First-principles data

* monoclinic P21/c Hf$_{0.25}$Zr$_{0.75}$O$_2$, cell and ions relaxed to zero stress, single Zr$_{24}$Hf$_8$O$_{64}$ SQS cell: HSE06 theoretical band gap 5.4 eV
* Al-doped monoclinic HfO$_2$ (P21/c) with 6.25% of cation sites doped, charge-compensating O vacancies on 1.56% of O sites and uncompensated O vacancies on a further 1.56%, cell and ions relaxed to zero stress, single Hf$_{30}$Al$_2$O$_{62}$ SQS cell: HSE06 on r²SCAN+rVV10 geometries (remark: not checked against measurements) theoretical band gap (counting any defect levels) 3.0 eV
* monoclinic P21/c ZrO$_2$ with 18.8% cation-site Y doping and 4.69% of O sites vacant for charge compensation, cell and ions relaxed to zero stress, single Zr$_{26}$Y$_6$O$_{61}$ SQS cell: r²SCAN (remark: not checked against measurements) theoretical band gap (counting any defect levels) 4.1 eV
* wurtzite Al$_{0.75}$Sc$_{0.25}$N containing 12.5 at.% lutetium relative to total cations, cell and ions relaxed to zero stress, single Al$_{30}$Sc$_{12}$Lu$_6$N$_{48}$ SQS cell: HSE06 on r²SCAN+rVV10 geometries (remark: this method missed its lab check) theoretical band gap (counting any defect levels) 4.5 eV
* tetragonal (P42/nmc) Hf0.5Zr0.5O2 with La on 12.5% of the cation sites and Ta on 12.5% of the cation sites, stress-free, one quasi-random Hf12Zr12La4Ta4O64 cell: r²SCAN (remark: not checked against measurements; the tetragonal cell is distorted, and is tetragonal only on average) theoretical band gap (counting any defect levels) 4.1 eV
* a (110) superlattice of rock-salt SrO and BaO, 2 and 1 cation planes in turn, stress-free, space group Immm: DD-PBE0 on r²SCAN+rVV10 geometries (remark: not checked against measurements) theoretical band gap 4.6 eV
* antipolar Pbca-HfO$_2$ with 3.12% of the host cations replaced by barium and 1.56% of the oxygen sites left vacant to compensate, in-plane lattice fixed to the polar phase's (001) plane at -3% biaxial strain, most stable orientation of this phase, one Hf$_{31}$BaO$_{63}$ special quasirandom structure: HSE06 on r²SCAN+rVV10 geometries (remark: not checked against measurements) theoretical band gap (counting any defect levels) 5.8 eV
* polar orthorhombic (Pca21) Hf0.5Zr0.5O2, (111) film at -1% biaxial strain, one quasi-random Hf16Zr16O64 cell: HSE06 on r²SCAN+rVV10 geometries (remark: not checked against measurements) theoretical band gap 5.7 eV